Computed values

Compound  System  Theory  Remark  Result
the aqueous oxidation of the Si-Ge bond of Si(GeH3)3-GeH3 (a cluster model of SiGe) by H2O2 with F⁻  3 further explicit waters, etchant at 1 mol/L, its parts already together, multistep oxidation  ωB97M-V/C-PCM//B3LYP-D4  this method missed its lab check; ωB97M-V's barriers for Ge and SiGe are far above those from measured etch rates  Gibbs energy barrier at 25 °C (largest rise from the reactants or any minimum reached first) 103.3 kJ/mol; log10 of the Eyring rate per bond in s⁻¹ (25 °C, 1 mol/L of preassociated etchant) -5.3
the aqueous cleavage of the Mo-O bond of MoO2(OH)-OMoO2OH (a cluster model of MoO3) by Cl⁻  3 further explicit waters, etchant at 1 mol/L, a path on which the metal first binds the new group  PBE0-D3(BJ)/SMD//B3LYP-D4  this method missed its lab check; the vibrations don't confirm a saddle; the metal has fewer neighbors than in many solids, so may react far more easily than its film; the metal may hold too few waters; ωB97M-V's barriers on metals are below measured ones; forms with a further bridge, which can be much lower, were left out  Gibbs energy barrier at 25 °C (largest rise from the reactants or any minimum reached first) 24.8 kJ/mol; log10 of the Eyring rate per bond in s⁻¹ (25 °C, 1 mol/L of etchant) 8.4
NH$_2$O⁻ attack on a GeH$_2$(OH)-SiH$_3$ cluster representing SiGe with Ge–Si bond rupture in aqueous medium  explicit solvation by 3 further H2O, 1 mol dm⁻³ etchant, by an associative mechanism  r2SCAN-D4/SMD//B3LYP-D4  this method missed its lab check; ωB97M-V's barriers for Ge and SiGe are far above those from measured etch rates  Gibbs energy barrier at 25 °C (largest rise from the reactants or any minimum reached first) 85.4 kJ/mol; log10 of the Eyring rate per bond in s⁻¹ (25 °C, 1 mol/L of etchant) -2.2
Si-O cleavage by aqueous HF/H$_3$PO$_4$ in a Si(OSiH$_3$)$_2$(OH)-OH cluster representing SiO$_2$  associative route in 1 M pre-associated etchant with 3 extra explicit solvent waters  PBE0-D3(BJ)/SMD//B3LYP-D4  this method missed its lab check  Gibbs energy barrier at 25 °C (largest rise from the reactants or any minimum reached first) 60.0 kJ/mol; log10 of the Eyring rate per bond in s⁻¹ (25 °C, 1 mol/L of preassociated etchant) 2.3
the aqueous cleavage of the Si-O bond of Si(CH3)(OH)2-OSiH3 (a cluster model of a low-k organosilicate) by HF2⁻  no further explicit waters, etchant at 1 mol/L, associative path  DLPNO-CCSD(T)/CBS//B3LYP-D4 plus ωB97M-V/SMD solvation  this method missed its lab check; with so few waters the barrier may be far off  Gibbs energy barrier at 25 °C (largest rise from the reactants or any minimum reached first) 42.9 kJ/mol; log10 of the Eyring rate per bond in s⁻¹ (25 °C, 1 mol/L of etchant) 5.3
the aqueous cleavage of the Mo-O bond of MoO2(OH)-OMoO2OH (a cluster model of MoO3) by H3PO4  1 further explicit water, etchant at 1 mol/L, a path on which the metal first binds the new group  ωB97M-V/C-PCM//B3LYP-D4  this method missed its lab check; the metal has fewer neighbors than in many solids, so may react far more easily than its film; the metal may hold too few waters; ωB97M-V's barriers on metals are below measured ones; forms with a further bridge, which can be much lower, were left out  Gibbs energy barrier at 25 °C (largest rise from the reactants or any minimum reached first) 48.3 kJ/mol; log10 of the Eyring rate per bond in s⁻¹ (25 °C, 1 mol/L of etchant) 4.3
aqueous cleavage of the Si-C bond of SiF3-CH2SiH3 (a cluster model of SiC or SiCO) by OH⁻ with N(CH3)4⁺  associative route in 1 M pre-associated etchant with 3 extra explicit solvent waters  PBE0-D3(BJ)/SMD//B3LYP-D4  this method missed its lab check  Gibbs energy barrier at 25 °C (largest rise from the reactants or any minimum reached first) 134.7 kJ/mol; log10 of the Eyring rate per bond in s⁻¹ (25 °C, 1 mol/L of preassociated etchant) -10.8
Si–O bond cleavage in Si(CH$_2$Cl)(CH$_3$)$_2$-OSiH$_3$ (silylated oxide or low-k film cluster model) by OH⁻ in aqueous solution  explicit solvation by 3 further H2O, 1 mol dm⁻³ etchant, by an associative mechanism  r2SCAN-D4/SMD//B3LYP-D4  this method missed its lab check  Gibbs energy barrier at 25 °C (largest rise from the reactants or any minimum reached first) 63.2 kJ/mol; log10 of the Eyring rate per bond in s⁻¹ (25 °C, 1 mol/L of etchant) 1.7
aqueous-phase reaction of OH⁻ with GeH$_2$(GeH$_3$)-GeH$_3$ (Ge cluster model) that breaks the Ge-Ge bond  no further explicit waters, etchant at 1 mol/L, an alternative to the lowest path found, direct path with no adduct  r2SCAN-D4/SMD//B3LYP-D4  this method missed its lab check; with so few waters the barrier may be far off; ωB97M-V's barriers for Ge and SiGe are far above those from measured etch rates  Gibbs energy barrier at 25 °C (largest rise from the reactants or any minimum reached first) 61.0 kJ/mol
Si-O bond breaking by acid hydrolysis (H$_3$O⁺, aqueous) in the Si(OH)F$_2$-OSiH$_3$ cluster model of SiO$_2$  1 extra explicit H2O, 1 M etchant, associative mechanism  ωB97M-V/SMD//B3LYP-D4  this method missed its lab check; with so few waters the barrier may be far off  Gibbs energy barrier at 25 °C (largest rise from the reactants or any minimum reached first) 102.1 kJ/mol; log10 of the Eyring rate per bond in s⁻¹ (25 °C, 1 mol/L of etchant) -5.1; log10 of the second-order Eyring rate constant per bond in L mol⁻¹ s⁻¹ (25 °C, dilute limit) -5.1
the aqueous cleavage of the Y-O bond of YCl2(H2O)-OY(OH)2(H2O) (a cluster model of Y2O3) by HCl  3 further explicit waters, etchant at 1 mol/L, its parts already together, a path on which the metal first binds the new group  PBE0-D3(BJ)/SMD//B3LYP-D4  this method missed its lab check; the metal has fewer neighbors than in many solids, so may react far more easily than its film; the metal may hold too few waters; ωB97M-V's barriers on metals are below measured ones; forms with a further bridge, which can be much lower, were left out  Gibbs energy barrier at 25 °C (largest rise from the reactants or any minimum reached first) 47.2 kJ/mol; log10 of the Eyring rate per bond in s⁻¹ (25 °C, 1 mol/L of preassociated etchant) 4.5
Si-Si bond oxidation by H$_2$O$_2$ with F⁻ ions in aqueous solution, Si(SiH$_3$)$_3$-SiH$_3$ cluster model of silicon  explicit solvation +3 H2O, 1 M etchant, components pre-bound, alternative to the lowest path located, stepwise oxidation  r2SCAN-D4/SMD//B3LYP-D4  this method missed its lab check  Gibbs energy barrier at 25 °C (largest rise from the reactants or any minimum reached first) 64.4 kJ/mol
the aqueous cleavage of the Si-H bond of Si(SiH3)3-H (a cluster model of silicon) by HF2⁻  6 further explicit waters, etchant at 1 mol/L, associative path  r2SCAN-D4/SMD//B3LYP-D4  this method missed its lab check  Gibbs energy barrier at 25 °C (largest rise from the reactants or any minimum reached first) 94.6 kJ/mol; log10 of the Eyring rate per bond in s⁻¹ (25 °C, 1 mol/L of etchant) -3.8
cleavage of the Si–N bond of the silicon nitride cluster model Si(OH)$_3$-NHSiH$_3$ by H$_3$PO$_4$ in aqueous solution  1 extra explicit H2O, 1 M etchant, associative mechanism  ωB97M-V/SMD//B3LYP-D4  this method missed its lab check; ωB97M-V's Si-N barriers are far below those from measured etch rates  Gibbs energy barrier at 25 °C (largest rise from the reactants or any minimum reached first) 34.2 kJ/mol; log10 of the Eyring rate per bond in s⁻¹ (25 °C, 1 mol/L of etchant) 6.8; log10 of the second-order Eyring rate constant per bond in L mol⁻¹ s⁻¹ (25 °C, dilute limit) 6.8
the aqueous oxidation of the Si-H bond of Si(GeH3)3-H (a cluster model of SiGe) by H2O2 with F⁻  3 further explicit waters, etchant at 1 mol/L, its parts already together, multistep oxidation  r2SCAN-D4/SMD//B3LYP-D4  this method missed its lab check  Gibbs energy barrier at 25 °C (largest rise from the reactants or any minimum reached first) 87.9 kJ/mol; log10 of the Eyring rate per bond in s⁻¹ (25 °C, 1 mol/L of preassociated etchant) -2.6
the aqueous oxidation of the Si-Si bond of Si(OH)2-Si on an edge of a ten-atom cage cut from silicon and capped with H, as on a (100) face (a cluster model of silicon) by ClO⁻  3 further explicit waters, etchant at 1 mol/L, one-step oxidation  ωB97M-V/SMD//B3LYP-D4  this method missed its lab check; only the oxidant's O transfer was searched, and its Cl transfer may be much faster  Gibbs energy barrier at 25 °C (largest rise from the reactants or any minimum reached first) 31.9 kJ/mol; log10 of the Eyring rate per bond in s⁻¹ (25 °C, 1 mol/L of etchant) 7.2; log10 of the second-order Eyring rate constant per bond in L mol⁻¹ s⁻¹ (25 °C, dilute limit) 7.2
attack of OH⁻, accompanied by N(CH$_3$)$_4$⁺, that cleaves the Si–Ge bond of SiH$_2$(OH)-GeH$_3$ (a molecular model of SiGe) in water  associative route in 1 M pre-associated etchant with 3 extra explicit solvent waters  r2SCAN-D4/SMD//B3LYP-D4  this method missed its lab check; ωB97M-V's barriers for Ge and SiGe are far above those from measured etch rates  Gibbs energy barrier at 25 °C (largest rise from the reactants or any minimum reached first) 52.7 kJ/mol; log10 of the Eyring rate per bond in s⁻¹ (25 °C, 1 mol/L of preassociated etchant) 3.6
Si–Si bond oxidation by H$_2$O$_2$ in the presence of NH$_3$ in water (SiH$_2$F-SiH$_3$ cluster model of Si)  microsolvated by 3 additional waters, 1 M etchant with its components preassociated, oxidation via a stepwise route  DLPNO-CCSD(T)/CBS//B3LYP-D4 plus ωB97M-V/SMD solvation  this method missed its lab check  Gibbs energy barrier at 25 °C (largest rise from the reactants or any minimum reached first) 44.2 kJ/mol; log10 of the Eyring rate per bond in s⁻¹ (25 °C, 1 mol/L of preassociated etchant) 5.0
aqueous-phase Si-N cleavage by HF + AcOH in Si(NH$_2$)$_2$(OH)-NHSiH$_3$ (SiN cluster model)  3 extra explicit H2O, [preassociated etchant] = 1 M, associative alternative to the lowest-energy path found  LC-ωPBE-D3(BJ)/SMD//B3LYP-D4  this method missed its lab check; ωB97M-V's Si-N barriers are far below those from measured etch rates  Gibbs energy barrier at 25 °C (largest rise from the reactants or any minimum reached first) 57.1 kJ/mol
aqueous Si(OH)$_2$F-OSi(OH)$_3$ + H$_3$PO$_4$ reaction (Si–O cleavage, SiO$_2$ cluster model)  explicit solvation by 4 further H2O, 1 mol dm⁻³ etchant, by an associative mechanism  ωB97M-V/SMD//B3LYP-D4  this method missed its lab check  Gibbs energy barrier at 25 °C (largest rise from the reactants or any minimum reached first) 61.6 kJ/mol; log10 of the Eyring rate per bond in s⁻¹ (25 °C, 1 mol/L of etchant) 2.0; log10 of the second-order Eyring rate constant per bond in L mol⁻¹ s⁻¹ (25 °C, dilute limit) 2.0
reaction of F⁻ with the SiH$_2$(SiH$_2$)$_5$ ring in water breaking its SiH$_2$-SiH$_2$ Si-Si bond (cluster model of amorphous Si)  explicit solvation by 3 further H2O, 1 mol dm⁻³ etchant, by an associative mechanism  ωB97M-V/SMD//B3LYP-D4  this method missed its lab check  Gibbs energy barrier at 25 °C (largest rise from the reactants or any minimum reached first) 92.4 kJ/mol; log10 of the Eyring rate per bond in s⁻¹ (25 °C, 1 mol/L of etchant) -3.4; log10 of the second-order Eyring rate constant per bond in L mol⁻¹ s⁻¹ (25 °C, dilute limit) -3.4
aqueous SiF$_3$-CH$_2$CH$_2$SiH$_3$ + HF reaction (Si-C cleavage, SiC or SiCO cluster model)  explicit solvation by 3 further H2O, 1 mol dm⁻³ etchant, by an associative mechanism  LC-ωPBE-D3(BJ)/SMD//B3LYP-D4  this method missed its lab check  Gibbs energy barrier at 25 °C (largest rise from the reactants or any minimum reached first) 136.4 kJ/mol; log10 of the Eyring rate per bond in s⁻¹ (25 °C, 1 mol/L of etchant) -11.1
aqueous-phase H$_2$SO$_4$ attack cleaving the Ti–N linkage of the Ti(OH)$_3$-NHTi(OH)$_3$ cluster representing an oxidized titanium nitride surface  3 more waters included explicitly, 1 mol dm⁻³ etchant with its components already associated, metal first takes up the new ligand  r2SCAN-D4/SMD//B3LYP-D4  this method missed its lab check; the metal has fewer neighbors than in many solids, so may react far more easily than its film; the metal may hold too few waters; ωB97M-V's barriers on metals are below measured ones; forms with a further bridge, which can be much lower, were left out  Gibbs energy barrier at 25 °C (largest rise from the reactants or any minimum reached first) 27.0 kJ/mol; log10 of the Eyring rate per bond in s⁻¹ (25 °C, 1 mol/L of preassociated etchant) 8.1
aqueous cleavage of the Ge-Ge bond of GeH2-Ge on an edge of a ten-atom cage cut from germanium and capped with H, as on a (100) face (a cluster model of germanium) by HF2⁻  3 additional explicit water molecules, 1 M etchant, direct pathway without adduct formation  PBE0-D3(BJ)/SMD//B3LYP-D4  this method missed its lab check; rough, as its top isn't a saddle; ωB97M-V's barriers for Ge and SiGe are far above those from measured etch rates  Gibbs energy barrier at 25 °C (largest rise from the reactants or any minimum reached first) 148.9 kJ/mol; log10 of the Eyring rate per bond in s⁻¹ (25 °C, 1 mol/L of etchant) -13.3